Q: What does r2SCAN+U give for Be2CrF6 in I4/m?
A: The density is 2.38 g/cm³ and the energy above competing phases is 67 meV/atom.